Calculated properties

Compound & Space group & Case & Method & Computed maximum gap around the Fermi energy [eV] & Computed energy gap between occupied and unoccupied states [eV] & measured \\
\hline
Ge3Si5 & C2/c & - & DFT (PBEsol) & 0.486 & 0.486 & - \\
ZnMgO₂ & R-3m, #166 & Al-for-Zn substitution, substituted fraction x = 1/7 & DFT (PBEsol) & 2.495 & 0.000 & Mg0.5Zn0.5O (alloy): band gap 4.5 eV (film) \\
CdZn₃As₈ & C222, #21 & neutral vacancy on the Zn sublattice (site 2 of 2), 24-atom supercell & PBE+D3(BJ) & 0.412 & 0.017 & - \\
alpha-LiAlO2 & R-3m & under -0.75% of biaxial strain in the (0001) plane ({111} on the underlying cubic axes) & PBEsol+D3(BJ) & 6.591 & 6.591 & - \\